clean (010) surface of β-Ga₂O₃, N atom (in C6H18HfN3; bonded to 2 C and Hf, and to Ga of the surface; one of 2 alike) of the adsorbed product of the step Hf(NMe2)4 → Hf(NMe2)3* + NMe2*, θ = 0.73 nm⁻²
functional: PBEsol ΔSCF on r2SCAN+rVV10 geometries
remark: not checked against measurements; the surface is metastable, as it has a lower form; the product may have lower forms
N 1s CLS vs. the N site with one Hf and 2 C as bonded neighbours in gas-phase TDMAHf: 1.67 eV

H interstitial in amorphous Ga-Zn-O (Ga:Zn = 1:5), realization no. 5 of the 150-atom cell
functional: r2SCAN + transition-state theory
remark: a learned potential made the glass; the activation energy is too high, to judge by measurements
log10(D [cm²/s]) (q = +1, T = 100 °C): -16.6

near-interfacial F_i defect in an a-HfO₂/a-InGaZn₄O₇ stack, on the a-InGaZn₄O₇ side, 0.4 Å from interface 2, bonds to Hf: 2 at charge +1, 1 at charge -1
functional: HSE06
remark: one site in one model; one charge is only metastable; the glass itself may hold the carrier; includes a wider rearrangement of the stack; involves a charge at which the stack's own anions bond to each other; the defect moves or rebonds away from this site; not converged with the cell's size; this method missed its lab check
+1/0 trap level above the valence band edge of amorphous InGaZn₄O₇: 2.52 eV
thermodynamic transition level (+1/0), energy below the conduction band minimum of amorphous InGaZn₄O₇: -0.04 eV
+1/0 trap level above the valence band edge of amorphous HfO₂: 2.54 eV
thermodynamic transition level (+1/0), energy below the conduction band minimum of amorphous HfO₂: 3.02 eV

4H-SiC (P63mc), vacancy of Si next to interstitial F, in its lowest form at each charge
functional: DD-r2SCAN
remark: the spin is unsure; not checked against measurements
algebraically smallest eigenvalue of P_ij, the elastic dipole tensor, in the -1 charge state with E_F at the valence-band edge (positive if the crystal expands): 7.4 eV
middle eigenvalue of the elastic dipole tensor, charge state -1, E_F at the valence band maximum (positive for lattice expansion): 9.8 eV
elastic dipole tensor, max. principal value (q = -1, E_F at VBM, > 0 for expansion): 14.1 eV